Computed values

Within DD-PBE0 on HSE06 geometries, a substitutional Hf impurity at the Al site in wurtzite aluminum nitride in P63mc, #186 (charge -1, spin 1, about Cs symmetry, nucleus: Al with 4 N at 1.81 to 1.90 Å, 3.24 Å from the atom with the most spin, mean of 2 alike) (remark: the ground state is unsure; the sign means little, as η is near 1) is found to have a ²⁷Al nuclear quadrupole coupling constant (NQCC) of 3.53 MHz.